We ran DD-PBE0 on HSE06 geometries on Sn on Zn's site next to a vacancy of Zn in wurtzite ZnO [P63mc] (charge +2, spin 1, about Cs symmetry, nucleus: Zn with 4 O at 1.94 to 2.01 Å, 2.01 Å from the atom with the most spin, mean of 2 alike) and found that its quadrupole coupling eQVzz/h of ⁶⁷Zn is 18.3 MHz and its net spin on the atom (in its Voronoi cell) is 0.007 electrons.

We ran HSE06 hybrid DFT on Sn on In's site next to Zn on Ga's site in InGaZnO4 [P2/m] (Ga and Zn ordered in rows, charge +1, spin 1/2, on the In site with 6 O at a mean 2.19 Å, about Cs symmetry, nucleus: Zn with 5 O at 1.96 to 2.19 Å, 2.07 Å from the atom with the most spin, mean of 2 alike) and found that its quadrupole coupling eQVzz/h of ⁶⁷Zn is 19.0 MHz, its field-gradient asymmetry η is 0.31, its net spin on the atom (in its Voronoi cell) is -0.002 electrons, its net s spin on the atom (in its PAW sphere) is -0.003 electrons, its net p spin on the atom (in its PAW sphere) is -0.005 electrons and its net d spin on the atom (in its PAW sphere) is 0.005 electrons.